Simulation summary

When TiB2 (I4_1/amd, no. 141) is calculated with DFT-PBEsol, the bulk modulus is 272 GPa. Measurements on TiB2 (P6/mmm) find a bulk modulus of 251 GPa (298 K, adiabatic). We ran DFT-r2SCAN on a (001) slab of CsPd2Pt4Si4 (I4/mmm, no. 139) and found that its γ_surf is 0.3 J m⁻². When a (201) slab of Sc2Zr3CoNi4Sn5 (C2, no. 5) is calculated with DFT-r2SCAN, the γ_surf is 1.6 J m⁻². When Cs4Li3TaAs4 (I-42m) is calculated with r2SCAN+rVV10, the mass per unit volume is 4.91 g/cc, the signed distance to the hull of all other phases (positive above) is -67 meV per atom and the energy of cohesion is 3.15 eV per atom. We ran DFT-HSE06 on CaLaAl2O5F (Pmma) and found that its calculated smallest direct gap is 5.69 eV and its calculated fundamental gap including spin–orbit effects is 5.67 eV. We ran r2SCAN+rVV10 on a (100) slab of Cu3TiTe4 (P-43m, no. 215) and found that its γ_surf is 0.6 J m⁻². We ran r2SCAN+rVV10 on Li4CdTe3 (C222_1, no. 20) and found that its magnetic moment per atom is 0.0 μB/atom. We ran DFT-r2SCAN on CuTaSe2 (P6_3mc, no. 186) and found that its V/N is 19 Å³/atom. We ran DFT-r2SCAN on LuScMg4Rh4 (Amm2, no. 38) and found that its rigidity modulus is 33 GPa and its Young's modulus of elasticity is 90 GPa. When Bi4InSe7 (P-3m1, no. 164) is calculated with rev-vdW-DF2, the magnetic moment per atom is 0.0 μB/atom. When RbLi2Sc3O6 (P-3m1, no. 164) is calculated with r2SCAN+rVV10, the magnetic moment per atom is 0.0 μB/atom. We ran HSE06+D3 on ZnGa2SeS3 (Pnma, no. 62) and found that its magnetic moment per atom is 0.0 μB/atom. We ran DD-r2SCANH with spin-orbit coupling on RbScF4 (Cmcm, no. 63) and found that its minimum direct energy gap less the fundamental gap with the dielectric-dependent hybrid DD-r²SCANH is 0.02 eV. When Y4Ni17Ru3 (P-62m) is calculated with DFT-r2SCAN, the calculated energy gap is 0.0 eV. We ran DFT-HSE06 on Gd2V2O2Se3 (P6_3/mmc, no. 194) and found that its calculated energy gap is 2.6 eV. We ran HSEsol on Cu16Zn8Sn8OTe7Se24 (Cm, no. 8) and found that its magnetic moment per atom is 0.0 μB/atom. We ran DFT-HSE06 on Sr2(AsO4)Cl (Pbcm, no. 57) (carriers: electrons) and found that its min[E_CB2(k) − E_CB1(k)] for k near the CBM (HSE06, up to 5 eV) is 1.08 eV. When KSn2I4Cl (Cmcm, no. 63) is calculated with DFT-r2SCAN, the E_f is -0.9 eV per atom. When molybdenite (MoS2) (P6_3/mmc, no. 194) is calculated with rev-vdW-DF2, the E_f is -1.0 eV per atom. In the lab, MoS2 (P63/mmc) shows a formation enthalpy of -65.8 kcal/mol, or -0.951 eV/atom (298 K). We ran DFT-r2SCAN on Zr3Os2Cd2 (I4/mmm, no. 139) and found that its bulk modulus is 124 GPa. We ran DFT-r2SCAN on the (0001) surface of Na2BaO2 (P-3m1) (remark: edges about 0.4 eV deeper on a face of like energy) and found that its semilocal ionization energy is 2.91 eV and its EA (semi-local DFT) is -0.48 eV. When CaMgCd2S4 (Pc) is calculated with DFT-HSE06, the V/N is 26 Å³/atom. We ran DFT-r2SCAN on CaYO(BO3) (Pnma, no. 62) and found that its V/N is 13 Å³/atom. We ran DFT-r2SCAN on CoRuP2 (P63/mmc) and found that its magnetic moment per atom is 0.0 μB/atom.